Computed values

Within DFT-LDA, MgCd2Te3 (space group No. 71) is found to have a theoretical VBM–CBM gap of 0.00 eV. Within HSE06@PBE, In2AlGaO6 (space group No. 146) ((0001) plane strained biaxially by -3%) is found to have a theoretical VBM–CBM gap of 3.76 eV. Within HSE03, KNaMg2As2 (space group No. 99) ((100) plane strained biaxially by -1.5%) is found to have a theoretical VBM–CBM gap of 1.56 eV. GeSi3 (space group R3m) (-3% biaxial strain in the (0001) plane) was studied in r²SCAN+rVV10, where its theoretical VBM–CBM gap equals 0.30 eV.